{"compound": "NH2/NH-terminated amorphous Si3N4 (4.3 NH2/nm², 4.3 NH/nm²)", "system": "reaction N-H* + Ru(tmm)(CO)3 → N-Ru(CO)3(tmm·H)* (Ru(tmm)(CO)3 = tricarbonyl(trimethylenemethane)ruthenium) at a full inhibitor layer of HCOOH (bound by HCOOH + NH2* → CHO2* + NH3; 4.3 per nm²), at a gas pressure of 10 Pa, in a 1.16 nm² simulation cell", "method": "transition-state theory on optB88-vdW//r2SCAN+rVV10", "remark": "not checked against measurements; from a constrained structure, not a true saddle; its edge-sharing tetrahedra may be unusually reactive; one patch of a glass that a learned potential made; the product can fall back, so it assumes a further step that takes 1 s; the slab has a lower form; the true top may be higher; with estimated vibrations", "log₁₀ of the net reaction rate per surface site (s⁻¹) at 150 °C, side reactions ignored": -9.4, "log₁₀ of the net reaction rate per surface site (s⁻¹) at 250 °C, side reactions ignored": -10.1, "log₁₀ of the net reaction rate per surface site (s⁻¹) at 350 °C, side reactions ignored": -10.7}